{"compound": "ZrSn", "space_group": "Cmcm", "method": "HSE12s", "calculated band gap E_g [eV]": 0.0}
{"compound": "ordered RbZnAs0.5P0.5", "space_group": "P-3m1", "system": "2/2 superlattice", "method": "PBEsol", "cell volume per atom [Å³ per atom]": 27}
{"compound": "ordered In0.5Al0.5Sb", "space_group": "P6_3mc", "method": "PBEsol", "cell volume per atom [Å³ per atom]": 29}
{"compound": "ordered Mg0.5Cd0.5Te", "space_group": "P4/mmm", "system": "1/1 superlattice", "method": "PBEsol", "reflectance at 589 nm [%]": 39.66, "optical constant n at 589 nm": 4.297, "Im(ñ) at 589 nm": 0.656, "optical constant n at 193 nm": 1.261}
{"compound": "ordered Hf0.5Ti0.5S2", "space_group": "P-6m2", "system": "1/1 superlattice", "method": "rev-vdW-DF2", "cell volume per atom [Å³ per atom]": 21}
{"compound": "Co4Pd", "space_group": "Immm", "method": "PBEsol", "ΔH_f [eV/atom]": 0.1}
{"compound": "Co2PtNi3", "space_group": "Amm2", "method": "PBEsol", "unit-cell parameter a [Å]": 4.067, "unit cell dimension b [Å]": 2.570, "c [Å]": 13.01, "density [g/cm³]": 11.94, "average nearest-neighbour interatomic distance [Å]": 2.448, "average distance between Ni and its 12 nearest neighbours [Å]": 2.517}
{"compound": "LiLuPdGe", "space_group": "F-43m", "method": "TPSS", "remark": "doubtful: it includes the strain energy of another functional's geometry", "ΔH_f [eV/atom]": -0.8}